First-principles data

DFT (PBE) predicts that rutile-type CaBr2 in P4_2/mnm (+2% uniaxial strain along [110]) has a hole effective mass m_h* harmonically averaged over directions of 1.824 mₑ, a strain energy of 1.596 meV/atom and a uniaxial stress σ (positive in tension) of 0.795 GPa. DFT (PBEsol) gives 6H-SiC (-1% biaxial strain in the (0001) plane) a hole effective mass m_h* harmonically averaged over directions of 0.726 mₑ, a strain energy of 3.993 meV/atom and an average in-plane stress (σ_xx + σ_yy)/2 (tensile > 0) of -6.215 GPa. In experiments on unstrained SiC (6H, P63mc), the hole mass is 1 m_e. PBE+D3(BJ) predicts that β-Si3N4 in P63/m (+1.5% biaxial strain in the (11-20) plane) has a hole effective mass m_h* harmonically averaged over directions of 0.991 mₑ, a strain energy of 6.608 meV/atom and an average in-plane stress (σ_xx + σ_yy)/2 (tensile > 0) of 6.580 GPa. PBE+D3(BJ) predicts that rhombohedral Hf2ZrS6 in R-3 (+2.25% biaxial strain in the (0001) plane, other dimensions held) has a hole effective mass m_h* harmonically averaged over directions of 0.732 mₑ, a strain energy of 10.74 meV/atom and an average in-plane stress (σ_xx + σ_yy)/2 (tensile > 0) of 3.501 GPa. DFT (PBEsol) predicts that rhombohedral LaBi2ScO6 in R3 (remark: doubtful) has a hole effective mass m_h* harmonically averaged over directions of 2.284 mₑ. DFT (PBEsol) predicts that trigonal MgZnO2 in P3m1 has a hole effective mass m_h* harmonically averaged over directions of 0.870 mₑ. DFT (PBE) gives monoclinic Ca2Mg4PBi3 in Cm a hole effective mass m_h* harmonically averaged over directions of 0.140 mₑ. DFT (PBEsol) gives AlGaPAs in Pmc21 (+3.6% shear strain between [001] and [010]) a hole effective mass m_h* harmonically averaged over directions of 0.259 mₑ, a strain energy of 3.078 meV/atom and a shear component of the stress tensor of 1.272 GPa. DFT (PBEsol) predicts that cubic Ba2BiTaO6 in Fm-3m (+2% uniaxial strain along [111]) has a hole effective mass m_h* harmonically averaged over directions of 0.360 mₑ, a strain energy of 1.526 meV/atom and a uniaxial stress σ (positive in tension) of 1.404 GPa. TPSS gives In3AlP2As2 in R3m a hole effective mass m_h* harmonically averaged over directions of 0.115 mₑ. rev-vdW-DF2 predicts that α-SnSe (+1.5% uniaxial strain along [100]) (remark: doubtful) has a hole effective mass m_h* harmonically averaged over directions of 0.230 mₑ. Measurements on unstrained SnSe (orthorhombic, Pnma) find a hole mass of 0.15 m_e (density-of-states). SCAN predicts that SnGe3Se3Te in Pm (+1.8% shear strain between [100] and [010]) has a hole effective mass m_h* harmonically averaged over directions of 0.244 mₑ.